At the r2SCAN meta-GGA level, Mn3Co [Immm] shows a wavelength at the reflectance minimum of 740 nm and a reflectivity at the bottom of the spectral dip of 49 %.